{"compound": "Co3B", "space_group": "Pnma", "system": "(010) surface, ending in half a plane of Co over CoB", "method": "r²SCAN", "work function [eV]": 4.39}
{"compound": "In2Ti6N", "space_group": "P4/mmm, #123", "system": "(100) face, outermost layer Ti4N, subsurface Ti2In2", "method": "r²SCAN", "work function [eV]": 3.78}
{"compound": "CuMnCrO4", "space_group": "Imma", "system": "(110) surface, ending in MnCrO2 over 2 O", "method": "r²SCAN", "work function [eV]": 4.98}
{"compound": "A15 V3Sb", "system": "(110) face, outermost layer Sb, subsurface V", "method": "r²SCAN", "work function [eV]": 4.58}
{"compound": "Ga2Sc", "space_group": "Cmmm, #65", "system": "(001) face, outermost layer Sc2Ga, subsurface 3 Ga", "method": "r²SCAN", "work function [eV]": 3.75}
{"compound": "Sn4Cu9Sr", "space_group": "I4/mcm, #140", "system": "(001) face, outermost layer Sr, subsurface 2 Cu", "method": "r²SCAN", "work function [eV]": 2.59}
{"compound": "Al8Fe4Nd", "space_group": "I4/mmm, #139", "system": "(110) face, outermost layer NdFe2, subsurface 2 Al", "method": "r²SCAN", "work function [eV]": 3.25}
{"compound": "TaAuTe5", "space_group": "Cmcm, #63", "system": "(041) face, outermost layer Te (out of AuTe2), subsurface Te (out of TaTe), Te, Au, Te, Te, Ta (out of TaTe) and AuTe2", "method": "r²SCAN+rVV10", "work function [eV]": 4.77}
{"compound": "La2Mo2O7", "space_group": "Pnnm", "system": "(100) surface, ending in O over O", "method": "r²SCAN", "work function [eV]": 4.75}
{"compound": "Sn2Pd2Sc", "space_group": "Pmmn, #59", "system": "(001) face, outermost layer half a layer of Pd, subsurface 2 Sn", "method": "r²SCAN", "work function [eV]": 4.68}
{"compound": "Ga3InPd4La2", "space_group": "P-4m2, #115", "system": "(001) face, outermost layer half a layer of Pd, subsurface La", "method": "r²SCAN", "work function [eV]": 3.24}
{"compound": "Zr3N", "space_group": "Cmme, #67", "system": "(001) face, outermost layer 3 Zr, subsurface Zr3N2", "method": "r²SCAN", "work function [eV]": 3.57}
{"compound": "η-Fe6W6C", "system": "(110) face, outermost layer half a layer of Fe, subsurface 2 W", "method": "r²SCAN", "work function [eV]": 4.37}
{"compound": "In5CoCe", "space_group": "P4/mmm, #123", "system": "(100) face, outermost layer CeCoIn2, subsurface 3 In", "method": "r²SCAN", "work function [eV]": 3.67}
{"compound": "CaF2-type platinum dialuminide", "system": "(100) face, outermost layer 2 Al, subsurface Pt", "method": "r²SCAN", "work function [eV]": 3.77}
{"compound": "SnBaSb2", "space_group": "I4/mcm, #140", "system": "(100) face, outermost layer Sb, subsurface BaSn", "method": "r²SCAN+rVV10", "work function [eV]": 4.53}
{"compound": "PrNi2In", "space_group": "Pmma", "system": "(100) surface, ending in Ni over PrNiIn", "method": "r²SCAN", "work function [eV]": 3.87}
{"compound": "HfScN2", "space_group": "P4/mmm, #123", "system": "(110) face, outermost layer HfScN2, subsurface HfScN2", "method": "r²SCAN", "work function [eV]": 1.94}
{"compound": "Sn3AlZr5", "space_group": "P6_3/mcm, #193", "system": "(0001) face, outermost layer half a layer of Zr2Al, subsurface Zr3Sn3", "method": "r²SCAN", "work function [eV]": 3.53}
{"compound": "Ba3O", "space_group": "Cmme, #67", "system": "(001) face, outermost layer Ba, subsurface 2 Ba", "method": "r²SCAN+rVV10", "work function [eV]": 2.49}
{"compound": "Ru4Cu3LaO12", "space_group": "Im-3, #204", "system": "(211) face, outermost layer O, subsurface CuRu (out of LaCuRu2) and O", "method": "r²SCAN", "work function [eV]": 4.90}
{"compound": "PdIrLa2As2O2", "space_group": "P-4m2, #115", "system": "(102) face, outermost layer PdO, subsurface As", "method": "r²SCAN", "work function [eV]": 3.33}
{"compound": "filled skutterudite Ru4YP12", "system": "(211) face, outermost layer P, subsurface P, P, P and Ru2P2", "method": "r²SCAN", "work function [eV]": 5.01}
{"compound": "TiAsTe", "space_group": "Immm, #71", "system": "(001) face, outermost layer Te, subsurface Ti", "method": "r²SCAN", "work function [eV]": 5.05}